DFT results

formula & space group & method & result & measured \\
\hline
tetragonal UMn$_{2}$Ge$_{2}$ & I4/mmm & r2SCAN & nearest neighbours (Mn–Ge) 2.51 Å; nearest neighbours (U–Ge) 3.15 Å & - \\
monoclinic Ni(IO$_{3}$)$_{2}$·4H$_{2}$O & P2$_{1}$/c & r²SCAN+rVV10 & magnetisation 0.11 T & - \\
monoclinic TlCeP$_{2}$Se$_{6}$ & P2$_{1}$/c & r²SCAN+rVV10 & electron density of states mass 17 m_e; effective density of conduction states at 300 K 1.8e+21 per cm³; distance to the next conduction band of its spin 0.00 eV; distance to the conduction bottom of the other spin 0.60 eV; hole density of states mass 21 m_e; effective density of valence states at 300 K 2.4e+21 per cm³ & - \\
cubic cesium titanium(IV) iodide & Fm-3m & r2SCAN & r2SCAN gap without the coupling 1.03 eV & band gap = 1.02 eV \\